harmonic transition-state theory on RPBE//rev-vdW-DF2 gives the elementary step CH₃OH* + * → CH₃* + OH* on Rh(211) (remark: a lower path, on which other bonds change too, may exist) a base-10 logarithm of the forward reaction rate constant in s⁻¹ at 200 °C of -3.2, a base-10 logarithm of the forward reaction rate constant in s⁻¹ at 300 °C of -0.4, a base-10 logarithm of the forward reaction rate constant in s⁻¹ at 400 °C of 1.6, a log10 of the reverse rate constant in s⁻¹ at 300 °C, per site at unit coverages of -7.8 and a log10 of the reactive sticking coefficient at 300 °C of -14.9. GGA-PBEsol gives layer-doped t-HfO₂ (P42/nmc, Zr cation fraction 25%, adjacent cation planes parallel to the polar phase's bc plane filled in succession) (stress-free, Hf24Zr8O64 cell) (remark: not checked against measurements) a tr(ε_∞)/3 of 5.28. LAK on r²SCAN geometries gives an O atom (neighbours Ga at 1.89 Å (which has 4 O), Zn at 1.90 Å (3 O), Ga at 1.93 Å (4 O); 2.42 Å from the defect) at an O vacancy (charge +1; the missing O was bonded to 1 In, 2 Ga and 1 Zn; nearest metals Ga at 1.8 Å, Ga at 1.9 Å, In at 2.2 Å, Zn at 2.2 Å and In at 3.7 Å) in amorphous 2:1:1 indium-gallium-zinc oxide (remark: a learned potential made the glass; this form is never the stable one in HSE06) an integrated s spin density within the atom's PAW sphere of 0.006 electrons and an on-site p spin magnetisation within the PAW radius of 0.043 electrons. r²SCAN on r²SCAN+rVV10 geometries gives one Ar atom in densified vitreous SiO₂ (at one cell's lowest site, centred 2.77 Å from the nearest atom of the undisturbed glass, closest contact Ar to O 2.89 Å) (remark: not checked against measurements; the glass is a bond-switching model) a gas insertion energy E_ins (w.r.t. the free gas, negative for binding) of 0.29 eV. r²SCAN predicts that a Ge dangling bond (backed by three Si) near the interface of SiO2 on relaxed Si0.75Ge0.25(001) (0.5 Å into the Si0.75Ge0.25 from interface 2, total charge +1, reaction: Ge-H + H in a bond of the channel → bare Ge + H2) (remark: one path at one site in one model; the reactants have a lower arrangement; only H's modes are counted; the same calculation in HSE06 missed its lab check) has a ZPE correction to the forward barrier (H) of -0.062 eV, a zero-point vibrational energy (ZPVE) correction to the forward barrier height, deuterium case of -0.044 eV, a ZPVE correction to the reverse reaction barrier with H of 0.005 eV, a zero-point vibrational energy correction to the reverse activation barrier, deuterium isotope of 0.004 eV, a reaction ZPE change, products minus reactants, with ¹H of -0.068 eV and a zero-point energy contribution to ΔE of reaction, with deuterium of -0.048 eV. r²SCAN predicts that hydrogen interstitial defect in amorphous In-Ga-Zn oxide of metal composition In:Ga:Zn = 1:1:4 (charge -1, as a hydroxyl whose O is bonded to Zn at 2.04 Å, Zn at 2.04 Å, Zn at 2.09 Å, with the next O 1.59 Å from H) (remark: a learned potential made the glass; this method's wavenumbers just missed their lab check) has a ν_O-H (harmonic) of 2951 cm⁻¹, a length of the O–H bond of 1.002 angstrom and a Bader charge of the hydrogen atom of 0.62 e. ωB97M-V//PBE0-D3(BJ) predicts that the gas-phase reaction IrF6 + H2 → IrHF5 + HF (remark: not checked against measurements) has a ΔH_rxn at 298 K of -25.4 kJ mol⁻¹, a ΔG (298 K, 1 bar) of -41 kJ mol⁻¹, a ΔG (500 K, 1 bar) of -51 kJ mol⁻¹ and a ΔG (700 K, 1 bar) of -59 kJ mol⁻¹. rev-vdW-DF2 gives the transition state for F diffusion into Mo(110) (1.8 F atoms/nm², between its most stable site on the surface and that 2.15 to 4.3 Å deep) a maximum host-atom displacement of 0.41 angstrom and a strain energy in the host matrix of 2.52 eV. HSE06 on r²SCAN geometries predicts that an H atom (neighbours In at 1.90 Å (which has 5 O), Zn at 2.12 Å (4 O), Ga at 2.14 Å (4 O); nearest O at 2.50 and 2.52 Å) at interstitial H (charge -1; as H on metal; nearest metals In at 1.9 Å, Zn at 2.1 Å, Ga at 2.1 Å, Zn at 2.3 Å and In at 3.1 Å) in InGaZnO₄ in the amorphous phase (remark: such values missed their lab check, which had only other elements; a learned potential made the glass; usually not the lowest form at this charge) has a NQCC C_Q for ²H of 0.036 MHz and a quadrupolar asymmetry parameter η_Q of 0.31. LC-ωPBE-D3(BJ)/SMD//B3LYP-D4 predicts that Si–H bond cleavage in Si(OH)F₂-H by F⁻ in aqueous solution (3 further explicit waters, etchant at 1 mol/L, an alternative to the lowest path found, associative path) (remark: this method missed its lab check) has a free energy of activation ΔG_act (25 °C, max. rise from reactants or any prior minimum) of 95.6 kJ mol⁻¹. ωB97M-V/SMD//B3LYP-D4 with 12 explicit outer waters plus a DLPNO-CCSD(T) correction found without them gives the aqueous deprotonation with ligand loss [Cu(NH₃)(H₂O)₂]⁺ → [Cu(NH₃)(OH)] + H₂O + H⁺ (remark: the same calculation in ωB97M-V/SMD missed its lab check; the method's mean absolute error on like measurements is 1.9 log units) a pK_a at 25 °C of 4.4. rev-vdW-DF2//r²SCAN+rVV10 gives the reaction C5H13O2Si* + H* → C3H8 + C2H6O2Si* at a full inhibitor layer of trimethoxy(propyl)silane (bound by Si(nPr)(OMe)3 + H* → SiC5H13O2* + CH4O; 1.6 per nm²) on a-Ta₂O₅ (4.7 OH/nm²) (1.27 nm² cell) (remark: r2SCAN+rVV10 missed its lab check on layers' densities and losses; one patch of a glass that a learned potential made; the gaseous product is hardly bound there; the slab has a lower form) a reaction energy excluding product desorption of 1.25 eV. RPBE//rev-vdW-DF2 predicts that the step in which adsorbed CH₃CCH₂ and adsorbed O react to give adsorbed CH₃CCH and adsorbed OH on W(110) (remark: not checked against measurements) has a reaction energy for separately adsorbed reactants and products of -0.14 eV. HSE predicts that wurtzite Zn0.67Mg0.33O with Sn on 2.08% of the cation sites and compensating vacancies on 2.08% of the cation sites (stress-free, one quasi-random Zn30Mg16SnO48 cell) (remark: not checked against measurements) has an a of 3.275 angstrom and a lattice parameter c of 5.146 angstrom. ωB97M-V//ωB97X-D3(BJ) gives the gas-phase dissociation Zn(CH2Ph)Cl⁺ → Zn(CH2Ph)⁺ + Cl (remark: not checked against measurements) a fragmentation energy at 0 K of 3.22 eV. transition-state theory on optB88-vdW//r²SCAN+rVV10 (no better than guessing on published processes) predicts that the initial uptake of (2,4-dimethylpentadienyl)(ethylcyclopentadienyl)ruthenium after the inhibitor butanal (100 Pa; a full layer wherever it stays) on pristine Ru(0001) against a methylated amorphous SiO₂ model of SiOCH bearing 2.8 Si-CH₃ and 1.4 OH groups per nm² (precursor at 10 Pa) (remark: r2SCAN+rVV10 missed its lab check on sticking probabilities; first steps on ideal surfaces, not a film's selectivity; one patch of a glass that a learned potential made; the slab may have a lower form; this approach missed its lab check on selectivity; uptake on Ru(0001) may be too high; uptake on SiOCH may be too low) has a log10 of the uptake selectivity for Ru(0001) over SiOCH (ratio of rates) at 250 °C of -1.5 and a log10 of the uptake selectivity for Ru(0001) over SiOCH (ratio of rates) at 350 °C of -1.6. r²SCAN-D4//ωB97X-D3(BJ) gives the Ge⁺ + OH + 2e⁻ product channel in the electron ionization of gas-phase Ge(OH) (remark: not checked against measurements) a thermodynamic threshold (T = 0 K) of 12.18 eV. B3LYP-D4/C-PCM gives the second intermediate in the aqueous cleavage of the Si-Si bond of SiH2(OH)-Si(SiH3)(GeH3)2 (a cluster model of SiGe) by F⁻ (3 further explicit waters, etchant at 1 mol/L, associative path; at this point: with the bond broken and a new group on the center) a silicon–silicon separation along the bond to the leaving group of 4.380 angstrom, a new-bond length d(Si–F) of 1.632 angstrom and a bond angle between the newly attached and departing groups of 135 deg. B2GP-PLYP-D3(BJ)//ωB97X-D3(BJ) predicts that the gas-phase dissociative ionization e⁻ + Si(vinyl)Cl → SiCl + C2H3⁺ + 2 e⁻ (remark: not checked against measurements) has a thermodynamic threshold (T = 0 K) of 12.16 eV. transition-state theory on HSE06-D3(BJ)//r²SCAN+rVV10 with a ωB97M-V cluster correction gives the reaction GeCl2(g) + H* → GeHCl2* (insertion in a surface bond) at a surface Si atom on H-covered Si(001)-2×1 (2.36 nm² cell) (remark: not checked against measurements) a lg(k/s⁻¹) for passage over the barrier from the adsorbed state at 800 °C of 6.4 and a lg(k/s⁻¹) for passage over the barrier from the adsorbed state at 1000 °C of 7.4. GGA-PBEsol gives tetragonal ZrO₂ (P42/nmc) (clamped to the polar phase's (111) plane at +1% biaxial strain, in its own lowest orientation) (remark: not checked against measurements) a shortest pseudocubic lattice parameter of 5.084 angstrom, an intermediate axis length of the pseudocubic unit cell of 5.085 angstrom and a longest edge of the pseudocubic cell of 5.209 angstrom. HSE06 on r²SCAN geometries predicts that Ru migration by the vacancy mechanism in Mo2C (Pbcn) (on Mo's site, paired with a vacancy of Mo, axes a < c < b) (remark: not checked against measurements; a lower path may be missing; a hybrid on so coarse a k-mesh is unreliable in a metal; activation energies built on it missed their lab check) has a migration energy along [001] of 2.73 eV and a maximum saddle-point energy of the dopant-moving jumps, with the lowest dopant–vacancy pair as zero of 2.73 eV. harmonic transition-state theory on rev-vdW-DF2 gives the reaction Ti(CH3)(Cp)* → Ti(Cp)* + CH3* on Al-terminated Al3Ti(110) (remark: this method missed its lab check on barriers) a base-10 logarithm of the forward reaction rate constant in s⁻¹ at 200 °C of 9.5, a base-10 logarithm of the forward reaction rate constant in s⁻¹ at 300 °C of 10.1, a base-10 logarithm of the forward reaction rate constant in s⁻¹ at 400 °C of 10.5 and a log10 of the reverse rate constant in s⁻¹ at 300 °C, per site at unit coverages of 7.6. DD-PBE0 on HSE06 geometries gives an O self-interstitial adjacent to an O self-interstitial in beta-gallium sesquioxide (C2/m) (charge -1, spin 1/2, about Ci symmetry, nucleus: O with 1 O at 1.30 Å and 1 Ga at 1.97 Å, part of the defect and with the most spin, mean of 2 alike) (remark: this charge is never the stable one; the sign means little, as η is near 1) a C_Q(¹⁷O) of -14.3 MHz.